Simulation summary

ordered CaTe0.25Se0.75 (space group #166), at the lattice parameters of Sr4TeSe3 by RS-DDH+SOC → calculated band gap Eg 2.85 eV
Ti4PtLi (space group P4/mmm), -2.4% biaxial strain in the (110) plane by DFT (PBEsol) → calculated band gap Eg 0.00 eV
Cs2SnHgBr6 (space group #148) by HSEsol → calculated band gap Eg 0.68 eV
Fe5Al4Si (space group P4/mmm), +3% biaxial strain in the (110) plane by HSE06 hybrid DFT (remark: doubtful: the cell isn't fully relaxed) → calculated band gap Eg 0.00 eV
Sr2AlNbO6 (space group #87) by HSE06 hybrid DFT → calculated band gap Eg 4.59 eV
Al4AuCu (space group #97) by SOGGA11 → calculated band gap Eg 0.00 eV
ordered Mg0.5Zn0.5BeS2 (space group #111) by evGW0@r²SCAN → calculated band gap Eg 4.92 eV
VRuIrPt (space group Pmmm) by r2SCAN meta-GGA → calculated band gap Eg 0.00 eV
BaCaBiSbO6 (space group #146) by DFT (PBEsol) → calculated band gap Eg 2.17 eV
Mg5CdO6 (space group P-6m2) by TASK → calculated band gap Eg 3.25 eV
Zr2Ru (space group #164), at the lattice parameters of Ta2Ru by AM05 → calculated band gap Eg 0.00 eV
orthorhombic CsPbBr3, uniaxial [010] strain of +1.6%, laterally clamped by HSE06 hybrid DFT → calculated band gap Eg 3.65 eV